{"compound": "cubic NaCl(100)/tetragonal AlInP₂(001) [zincblende (100)] interface", "method": "r2SCAN+rVV10", "W_sep [J/m2]": 0.53, "closest atomic contact across the interface [Å]": 2.94, "interfacial dipole [eV]": -1.29}
{"compound": "Sc/6H-SiC(0001) contact", "method": "r2SCAN with HSE06 band edges", "remark": "this method failed its lab check", "barrier height ΦBn [eV]": 1.10, "barrier height ΦBp [eV]": 1.81}
{"compound": "Ba(110) on Ta-ended TaN(10−12) (tungsten carbide structure)", "method": "r2SCAN+rVV10", "remark": "this method failed its lab check", "W_sep [J/m2]": 1.94, "work of adhesion (capped at twice the metal surface energy) [J/m2]": 0.80, "Young contact angle θY [deg]": 0}
{"compound": "P42/mnm TaO2(110) on I-42d ZnSiAs2(100)", "method": "r2SCAN+rVV10 with HSE06 band edges", "remark": "this method failed a lab check: a barrier's change between two metals on one substrate", "barrier height ΦBn [eV]": 0.65, "barrier height ΦBp [eV]": 1.04}
{"compound": "YIr2 on GaAs(001)", "method": "r2SCAN with HSE06 band edges", "remark": "this method failed its lab check", "barrier height ΦBn [eV]": 0.39, "barrier height ΦBp [eV]": 0.84}
{"compound": "NbZn3 on Ge(111)", "method": "r2SCAN with HSE06 band edges", "remark": "this method failed its lab check", "barrier height ΦBn [eV]": 0.68, "barrier height ΦBp [eV]": -0.03}
{"compound": "hexagonal ScB₂(101̄1) contact on cubic Y₂O₃(110)", "method": "r2SCAN+rVV10 with HSE06 band edges", "remark": "this method failed a lab check: a barrier's change between two metals on one substrate", "barrier height ΦBn [eV]": 1.51, "barrier height ΦBp [eV]": 4.17}
{"compound": "R-3m Sb(0001) on Fm-3m GeTe(111)", "method": "r2SCAN+rVV10", "closest atomic contact across the interface [Å]": 3.08, "interfacial dipole [eV]": -0.27}
{"compound": "monolayer GaTe/Sn(100) interface", "method": "r2SCAN+rVV10", "Wad (unrelaxed) [J/m2]": 0.320, "interfacial separation d_int [Å]": 3.569, "contact work function [eV]": 4.210, "vacuum-level shift ΔE_vac upon sheet adsorption [eV]": -0.054}
{"compound": "monolayer h-BN/TaN(110) interface", "method": "r2SCAN+rVV10", "Wad (unrelaxed) [J/m2]": 1.411, "interfacial separation d_int [Å]": 2.677, "contact work function [eV]": 4.199, "vacuum-level shift ΔE_vac upon sheet adsorption [eV]": -0.863}
{"compound": "N_Si at the abrupt SiO₂/Si(001) interface", "system": "incorporated dose: 0.84x10^14 at/cm2", "method": "DFT (r2SCAN)", "remark": "another sort of site lies lower; an idealized interface; this method failed its lab check", "solute segregation energy ΔE_seg referenced to a bulk-like site in Si [eV]": -1.27, "ΔV_dopant (electron energy, SiO₂ − Si) [eV]": -0.04}
{"compound": "cubic Ca1 O1", "space_group": "#225", "method": "dielectric-dependent hybrid r2SCAN", "calculated bandgap energy [eV]": 6.7, "lab value": "Ca1 O1 (NaCl type, Fm-3m): band gap 7.0 eV (approximate value)"}
{"compound": "tetragonal BaSrTi₂O₆(100) [perovskite (110)]/monoclinic LaTaO₄(100) interface", "method": "r2SCAN+rVV10", "W_sep [J/m2]": 1.25, "closest atomic contact across the interface [Å]": 2.37, "interfacial dipole [eV]": 0.38}
{"compound": "junction between ZnSe and Si₀.₀₃₁₂₅Ge₀.₉₆₈₇₅ on a (110) Ge substrate", "method": "HSE06+SOC", "valence band offset ΔEv (positive if lower in Si₀.₀₃₁₂₅Ge₀.₉₆₈₇₅) [eV]": -1.556, "calculated energy gap of ZnSe [eV]": 2.319, "calculated energy gap of Si₀.₀₃₁₂₅Ge₀.₉₆₈₇₅ [eV]": 0.724}
{"compound": "orthorhombic perovskite NdScO₃(100)/rhombohedral BaTiO₃(112̄0) interface", "method": "r2SCAN+rVV10", "W_sep [J/m2]": 2.77, "closest atomic contact across the interface [Å]": 2.01, "interfacial dipole [eV]": 0.08}
{"compound": "RuO₂/GaN(101̄0) contact", "method": "DFT (r2SCAN)", "interfacial energy σ [J/m2]": -0.13}
{"compound": "cubic GaAs(100) on cubic ZnSe(100), lattice match 2", "method": "r2SCAN+rVV10 with HSE06 band edges", "remark": "this method missed its lab check", "conduction band offset ΔEc (positive if lower in ZnSe) [eV]": -0.42, "lab value": "the interface of GaAs with ZnSe: conduction band offset 150 meV (ZnSe's edge is the higher, film, MBE ZnSe on n-type GaAs; varies with growth conditions, tunable pump photoreflectance)"}
{"compound": "body-centered cubic Nb(110) contact on trigonal Ge₂Sb₂Te₅(0001)", "method": "r2SCAN+rVV10 with HSE06 band edges", "remark": "this method failed a lab check: a barrier's change between two metals on one substrate", "barrier height ΦBn [eV]": -0.09, "barrier height ΦBp [eV]": 0.43}
{"compound": "tetragonal AgAlSe₂(101) on antiferroelectric PbZrO₃(001)", "method": "r2SCAN+rVV10 with HSE06 band edges", "valence band offset ΔEv (positive if lower in PbZrO₃) [eV]": 1.54, "conduction band offset ΔEc (positive if lower in PbZrO₃) [eV]": 0.32}
{"compound": "WSeS on In2Se3-oct", "method": "r2SCAN+rVV10", "interlayer binding energy [meV/Å^2]": 15.57, "interface spacing [Å]": 3.375, "interfacial dipole [eV]": -0.129}
{"compound": "cubic Ca(110)/cubic Laves phase ScNi₂(110) interface", "method": "r2SCAN+rVV10", "W_sep [J/m2]": 2.31, "closest atomic contact across the interface [Å]": 2.74, "work function of Ca minus that of ScNi₂ [eV]": -1.31}
{"compound": "monolayer MoTe₂ channel with an a-Ta₂O₅ dielectric", "method": "DFT (r2SCAN)", "remark": "a learned potential made the glass; this method failed its lab check", "dielectric layer mass density [g/cm3]": 6.855, "ion-clamped dielectric constant of the insulator": 3.909}
{"compound": "NiAs-type RhTe(101̄0) contact on rhombohedral InF₃(011̄2)", "method": "r2SCAN+rVV10 with HSE06 band edges", "remark": "this method failed a lab check: a barrier's change between two metals on one substrate", "barrier height ΦBn [eV]": 1.02, "barrier height ΦBp [eV]": 5.41}
{"compound": "hexagonal Zr₃Al₃C₅(0001)/rhombohedral MoS₂(0001) interface", "method": "r2SCAN+rVV10", "closest atomic contact across the interface [Å]": 2.39, "interfacial dipole [eV]": -0.99}
{"compound": "P-3m1 Ta2C(01-11) on F-43m InAs(110)", "method": "r2SCAN+rVV10 with HSE06 band edges", "remark": "this method failed a lab check: a barrier's change between two metals on one substrate", "barrier height ΦBn [eV]": -0.40, "barrier height ΦBp [eV]": 0.69}
{"compound": "F-43m CdSe(100) on P-4m2 InGaAs2(001) [zincblende (100)], fit 4", "method": "hybrid DFT (HSE06)", "remark": "not checked against measurements", "valence band offset ΔEv (positive if lower in InGaAs₂) [eV]": -0.69, "conduction band offset ΔEc (positive if lower in InGaAs₂) [eV]": 0.11}
{"compound": "junction between β-AlIn₀.₅Ga₀.₅O₃ and β-Ga₂O₃ on a (2̄01) β-Ga₂O₃ substrate", "method": "a dielectric-dependent hybrid+SOC", "conduction band offset ΔEc (positive if lower in β-AlIn₀.₅Ga₀.₅O₃) [eV]": -0.294, "calculated energy gap of β-AlIn₀.₅Ga₀.₅O₃ [eV]": 5.128, "calculated energy gap of β-Ga₂O₃ [eV]": 5.050}
{"compound": "Ag(001) on a rock salt-type NaF(110) substrate", "method": "r2SCAN+rVV10", "remark": "this method failed a lab check: a work of adhesion's change between two substrates", "W_sep [J/m2]": 0.49, "work of adhesion (capped at twice the metal surface energy) [J/m2]": 0.49, "Young contact angle θY [deg]": 129}
{"compound": "Pnma PtSi(100) on Imma BaPbO3(110)", "method": "r2SCAN+rVV10", "remark": "this method failed a lab check: work of separation", "W_sep [J/m2]": 3.26}
{"compound": "rhombohedral GeTe(112̄0) on rock-salt NiO(100)", "method": "r2SCAN+rVV10 with HSE06 band edges", "valence band offset ΔEv (positive if lower in NiO) [eV]": 1.34, "conduction band offset ΔEc (positive if lower in NiO) [eV]": -2.58}
{"compound": "cubic BaF₂(110)/monolayer HfS₂ interface", "method": "r2SCAN+rVV10", "remark": "this method missed its lab check", "bulk static εr of the film material along the surface normal": 7.33, "bulk high-frequency dielectric constant of the film material along the film normal": 2.30}
{"compound": "Pm-3m Pd3Sn(110) on R-3c AlF3(10-14)", "method": "r2SCAN+rVV10 with HSE06 band edges", "remark": "this method failed a lab check: a barrier's change between two metals on one substrate", "barrier height ΦBn [eV]": 3.63, "barrier height ΦBp [eV]": 7.12}